Task: estimate the optB88-vdW//rev-vdW-DF2 result for Ta(CH3OH)(CH3O)3(NH2)* on the N-terminated ε-TaN(10-11) surface (remark: the same calculation in rev-vdW-DF2 missed its lab check).
Answer: formation energy (reference states: Ta(s), CH4(g), H2O(g), NH3(g), H2(g)) -3.59 eV